At the PBE+D3(BJ) level, an atomically thin sheet of monoclinic indium(II) selenide (2 layers) shows a ⟨d$_{NN}$⟩ of 2.676 angstrom, a thickness between the outermost atoms of 7.953 angstrom and an average layer spacing d$_{avg}$ of 4.645 angstrom.